Calculated properties

- zinc-blende aluminum monophosphide, under uniaxial strain of +1.6% in the [110] direction: DFT (PBEsol) low-frequency dielectric constant 10.6; vs measured: unstrained AlP (zincblende, F-43m): static permittivity 9.8
- S1 Se1 Zn2 in P3m1, No. 156, under biaxial strain of +3% in the (0001) plane: DFT (PBE) low-frequency dielectric constant 10.8
- alpha-aluminium trifluoride in R3̄c, No. 167: DFT (PBEsol) low-frequency dielectric constant 4.8; vs measured: static permittivity 6
- Ba2ZrSnO6 in P4/mmm, -1.5% biaxial strain in the (100) plane: DFT (PBEsol) low-frequency dielectric constant 30.9
- anatase TiO2 in I41/amd: DFT (PBEsol) low-frequency dielectric constant 48.5; vs measured: static permittivity 31 (anatase)
- Al4 As2 P1 Sb1 in I4̄2m, No. 121: DFT (PBEsol) (remark: doubtful) low-frequency dielectric constant 12.0
- Mg4 Se1 Te3 in P3m1, No. 156, under biaxial strain of -0.5% in the (0001) plane: DFT (PBE) low-frequency dielectric constant 8.0
- MgZnO₂ (magnesium zinc oxide) in R3̄m, No. 166, under uniaxial strain of -2% in the [0001] direction: DFT (PBEsol) low-frequency dielectric constant 15.4
- zinc-blende ZnS in F-43m, -1% uniaxial strain along [110]: DFT (PBE) low-frequency dielectric constant 9.3; vs measured: unstrained ZnS (cubic, F-43m): static permittivity 8.37 (single crystal, 298 K)
- zinc-blende gallium mononitride in F4̄3m, No. 216, under biaxial strain of +2.4% in the (001) plane: DFT (PBEsol) low-frequency dielectric constant 11.0; vs measured: unstrained GaN (zincblende, F-43m): static permittivity 9.4 (300 K)
- PbSb2O6-type calcium metaantimonate in P3̄1m, No. 162, under uniaxial strain of +1.5% in the [11̄00] direction: DFT (PBEsol) low-frequency dielectric constant 9.6
- C2 Si1 Ti1 in P3m1, No. 156: DFT (PBEsol) low-frequency dielectric constant 19.6
- C3 Si2 Sn1 in P3m1, No. 156: DFT (PBEsol) low-frequency dielectric constant 11.5
- Al2 As1 P1 in P4̄m2, No. 115, lattice fixed to that of Ga₂PAs: DFT (PBEsol) low-frequency dielectric constant 10.9
- rock-salt magnesium monosulfide in Fm3̄m, No. 225, under +3.6% shear between [001] and [110]: DFT (PBE) low-frequency dielectric constant 16.4; vs measured: unstrained MgS (rock salt, Fm-3m): static permittivity 11
- 3R-MoS2 in R3m, -2% biaxial strain in the (0001) plane: PBE+D3(BJ) low-frequency dielectric constant 12.9; vs measured: unstrained MoS2 (2H, P63/mmc): static permittivity 15.4 (in the basal plane, infrared reflectivity)